Computed values

Within r2SCAN+SOC, the zirconium gold arsenide Zr4AuAs (space group P4/mcc) (remark: doubtful: it includes the strain energy of another functional's geometry) is found to have a formation energy of -0.73 eV/atom.
the strontium platinum gallium germanide SrPt2GaGe (space group P4/nmm) was studied in PET-OMat-S (machine-learned potential), where its formation energy equals -0.82 eV/atom.
Nb2Al3Pt3 intermetallic (space group Pmmn) was studied in PET-OMAD-S (machine-learned potential), where its formation energy equals -0.57 eV/atom.
An ultrathin sheet of strontium calcium iodide Sr2CaI6 (space group C2/m) (1L nanosheet) was studied in r2SCAN+D3(BJ), where its formation energy equals -2.11 eV/atom.
Pb4SnSTe4 (space group Cm) was studied in GGA-PBEsol, where its formation energy equals -0.38 eV/atom.
V2TiGa2 intermetallic (space group P4/mbm) was studied in PET-MAD-S 1.6 (machine-learned potential), where its formation energy equals -0.29 eV/atom.
ordered Cd0.5Hg0.5Se (space group Cm) was studied in r2SCAN+D3(BJ)-ATM+SOC (remark: doubtful: it includes the strain energy of another functional's geometry), where its formation energy equals -0.50 eV/atom.
Within mBEEF, SrYSe2F (space group P4/nmm) (remark: doubtful: it includes the strain energy of another functional's geometry) is found to have a formation energy of -2.72 eV/atom.